First-principles data

formula, space group, system, method, remark, result
CsKP3, Fmmm, -, MS-PBEl, doubtful: it includes the strain energy of another functional's geometry, E_form -0.5 eV per atom
Fe2CoPd9, P4/mmm, -, GGA-PBEsol, -, calculated E_gap 0.0 eV
BeSe2, Pnnm, -, r²SCAN, -, atomic volume 18 A^3/atom
ordered ZrSe1.2Te0.8, P-3m1, +1% biaxial strain in the (0001) plane, LDA, -, electronic density of states near the Fermi level (within about 0.4 eV) 0.290 states/eV per atom
Ba2Lu2O5, Ima2, +0.75% biaxial strain in the (100) plane, r²SCAN, -, calculated E_gap 2.7 eV
Mg3Hg5S8, R3m, -, r²SCAN, -, atomic volume 25 A^3/atom
AlBGaP3, Cm, on the lattice of GaAlBAs3, HSE, -, transverse acoustic velocity vT in polycrystalline form 4.649 km s⁻¹; Debye temperature from elastic constants 563.1 K
O6RaSb2, P-31m, -, HSE, -, length of lattice vector a 5.335 Å; c-axis length 5.981 Å; density 6.370 g cm⁻³; average nearest-neighbor distance 2.083 Å
AlNb4Ta2, C2/m, -, PET-OMat-S (machine-learned potential), -, bulk modulus K 159 GPa
Pd12Ag3Sn, P4/mmm, -, GGA-PBEsol, -, electronic density of states near the Fermi level (within about 0.4 eV) 0.919 states/eV per atom
Al4IrRh3, P4/mmm, "+2% biaxial strain in the (110) plane, other dimensions held", LDA, -, electronic density of states near the Fermi level (within about 0.2 eV) 0.352 states/eV per atom
Al5As4Ga3Sb4, Cm, -, r²SCAN+D4, -, atomic volume 26 A^3/atom